Calculations on vanadium incorporated on the Mo sublattice in Mo2WC3 in P-6m2, hexagonal (1 in 8) with DFT (r2SCAN) yield a lattice constant a of 2.908 angstrom, a unit cell dimension c of 8.448 angstrom, an average nearest-neighbor distance at the 6-coordinate dopant site of 2.173 angstrom and a volume change per atom of -0.900 %.
Calculations on SrBaF2I2 in P2_1/m, monoclinic with DFT (PBEsol) yield a lattice constant a of 7.632 angstrom, a lattice constant b of 4.559 angstrom, a unit cell dimension c of 11.96 angstrom, a ρ of 4.161 g/cm³, a nearest-neighbor distance averaged over all atoms of 2.714 angstrom and a ∠(a, c) of the conventional cell of 97.84 deg.